Calculated properties

- low-density amorphous InGaZnO4 (5.53 g/cm³), Ga atom (bonded to 4 O; 3.59 Å from the defect) at an O vacancy (charge 0; the missing O was bonded to 1 In, 1 Ga and 2 Zn; nearest metals Ga at 1.6 Å, Zn at 1.8 Å, In at 2.2 Å, Zn at 2.6 Å and Ga at 3.5 Å): LAK on r2SCAN geometries (remark: such values missed their lab check; a learned potential made the glass) ⁷¹Ga QCC (C_Q) 13.9 MHz